{"compound": "cobalt niobium sulfide CoNb3S6", "space_group": "P6_322", "method": "r²SCAN", "remark": "not an altermagnet", "mean altermagnetic splitting [eV]": 0.000, "largest altermagnetic splitting [eV]": 0.00, "spin polarisation of a current along its best direction [%]": 0.00}